First-principles data

compound	symmetry	method	result
B2Hf2MoRu5	P4/mbm	r²SCAN	states at the Fermi level 0.22 per eV per atom
BGaH3KO10P2	C2/c	HSE06	calculated least direct gap 7.13 eV; calculated band gap with spin-orbit coupling 7.13 eV
CuRh5Y6	Cmmm	r²SCAN	nearest neighbours (Y–Rh) 2.94 Å; nearest neighbours (Y–Cu) 2.97 Å
Cs2LiMnBr6	P-3m1	r²SCAN+U+rVV10	states at the Fermi level 0.26 per eV per atom
Ce2CmN3	Immm	r²SCAN	formation energy with spin-orbit coupling -1.657 eV/atom; states at Fermi level with spin-orbit coupling 0.62 per eV per atom
AuIn7	Fm-3m	r²SCAN	absorption of a small sphere in water (400 to 700 nm) 4.2 μm²/μm³; absorption of a small sphere in water (700 to 1350 nm) 1.1 μm²/μm³
KC6HO4Cl2·2H2O	P21/c	r²SCAN+rVV10	mean Bader charge (K) 0.89 e; mean Bader charge (H) 0.64 e; mean Bader charge (C) 0.62 e; mean Bader charge (O) -1.22 e; mean Bader charge (Cl) -0.22 e
Ni2As	Cmc21	r²SCAN	states at the Fermi level per eV per atom of its element (Ni 3d) 0.34; states at the Fermi level per eV per atom of its element (As 4s) 0.038; states at the Fermi level per eV per atom of its element (As 4p) 0.22
HfMoN2	Pnma	HSE06	calculated band gap 0.00 eV
Ge4Pt2Y3	C2/m	r²SCAN	colour CIELAB (L*) 73; colour CIELAB (a*) 2; colour CIELAB (b*) 6; colour CIELAB (C*) 7
Cl2CsI	R-3m	r²SCAN+rVV10	calculated band gap 2.75 eV
Nd2O7Zr2	Fd-3m	r²SCAN	electrons per atom (filled shells, Nd 5d) 1.2; band centre from the valence band top (filled shells, Nd 5d) -2.38 eV; electrons per atom (filled shells, Zr 4d) 1.7; band centre from the valence band top (filled shells, Zr 4d) -2.82 eV; electrons per atom (filled shells, O 2p) 4.9; band centre from the valence band top (filled shells, O 2p) -1.75 eV